amorphous SiO2 surface bearing 4.1 OH per square nanometer, etch step (*O)Si(OH)3 + H2O(g) → *OH + Si(OH)4(g) (H2O breaking the last Si-O back bond; once the site has reacted with 2 H2O), at the Si atom initially coordinated to four O atoms at 1.62, 1.63, 1.63 and 1.63 Å, breaking the 1.63 Å bond, 1.45 nm² supercell by r2SCAN+rVV10 (remark: one patch of a glass that a learned potential made; one site of one small amorphous model; the surface is metastable, as it has a lower form; charges from the smooth valence density) => partial charge (Bader) on the reacting silicon at the transition state 3.22 e, partial charge (Bader) on the reacting hydrogen at the transition state 0.66 e